Computed values

1. tetragonal Mg4ZnS4Te in I-4: HSE06 hybrid DFT (remark: doubtful: it includes the strain energy of another functional's geometry) energy of mixing from Zn5S4Te and Mg5S4Te in the I-4 structure 16.50 meV/atom